{"compound": "CdMoTe2", "space_group": "Pm", "method": "r2SCAN+rVV10", "formation energy from the elements [eV/atom]": -0.28}
{"compound": "Nb₅CuB₃", "space_group": "P-1", "method": "DFT (r2SCAN)", "formation energy from the elements [eV/atom]": -0.55}
{"compound": "Sc₂B₃N₅", "space_group": "P2₁", "method": "DFT (r2SCAN)", "formation energy from the elements [eV/atom]": -1.65}
{"compound": "Bi₂PdHfO₆", "space_group": "P2₁/c", "method": "r2SCAN+rVV10", "formation energy from the elements [eV/atom]": -1.95}
{"compound": "NbGe₂", "space_group": "Fddd", "method": "DFT (r2SCAN)", "formation energy from the elements [eV/atom]": -0.29, "experimental value": "NbGe2 (hexagonal, P6222): formation enthalpy = -87.1 kJ/mol, or -0.301 eV/atom (298 K, derived from disproportionation temperature and thermodynamic data)"}
{"compound": "Cu₂CoSe₃", "space_group": "Pc", "method": "r2SCAN+rVV10", "formation energy from the elements [eV/atom]": -0.24}
{"compound": "ZrWTe₄", "space_group": "Cm", "method": "r2SCAN+rVV10", "formation energy from the elements [eV/atom]": -0.51}
{"compound": "AgBiTeSe", "space_group": "P3m1", "method": "r2SCAN+rVV10", "formation energy from the elements [eV/atom]": -0.23}
{"compound": "Cs₂Au₄Sn", "space_group": "F-43m", "method": "DFT (r2SCAN)", "formation energy from the elements [eV/atom]": -0.40}
{"compound": "Fe₆Zn", "space_group": "R-3m", "method": "DFT (r2SCAN)", "formation energy from the elements [eV/atom]": 0.00}
{"compound": "ThBC", "space_group": "P4122", "method": "DFT (r2SCAN)", "formation energy from the elements [eV/atom]": -0.58}
{"compound": "NaTcO(AsO4)", "space_group": "Pnma", "method": "DFT (r2SCAN)", "formation energy from the elements [eV/atom]": -1.62}
{"compound": "TiV2Mn4Ga", "space_group": "I4/mmm", "method": "DFT (r2SCAN)", "formation energy from the elements [eV/atom]": -0.24}
{"compound": "Mn2Sn2O5", "space_group": "P-1", "method": "r2SCAN+U+rVV10", "formation energy from the elements [eV/atom]": -1.85}
{"compound": "AuTaO4", "space_group": "Pmma", "method": "DFT (r2SCAN)", "formation energy from the elements [eV/atom]": -1.83}
{"compound": "CaC₂", "space_group": "P4₂/mnm", "method": "DFT (r2SCAN)", "formation energy from the elements [eV/atom]": -0.09, "experimental value": "CaC2 (C11, I4/mmm): formation enthalpy = -59.8 kJ/mol (298 K)"}
{"compound": "NbMnC", "space_group": "P4/nmm", "method": "DFT (r2SCAN)", "formation energy from the elements [eV/atom]": -0.44}
{"compound": "ScZr₆TiB₁₆", "space_group": "P6/mmm", "method": "DFT (r2SCAN)", "formation energy from the elements [eV/atom]": -1.05}
{"compound": "Ta₃Cr₂Be₁₂C₁₀", "space_group": "P4/mmm", "method": "DFT (r2SCAN)", "formation energy from the elements [eV/atom]": -0.25}
{"compound": "ordered Cd₀.₄Zn₀.₆Se", "space_group": "I-4m2", "method": "DFT (r2SCAN)", "formation energy from the elements [eV/atom]": -0.80}
{"compound": "SrZr₂O₅", "space_group": "Cmcm", "method": "DFT (r2SCAN)", "formation energy from the elements [eV/atom]": -3.54}
{"compound": "Sr₃NiO₅", "space_group": "C2/m", "method": "r2SCAN+U", "formation energy from the elements [eV/atom]": -2.38}
{"compound": "YRu3P4", "space_group": "P-1", "method": "r2SCAN+rVV10", "formation energy from the elements [eV/atom]": -0.79}
{"compound": "Bi4Se5", "space_group": "P-3m1", "method": "DFT (r2SCAN)", "formation energy from the elements [eV/atom]": -0.40}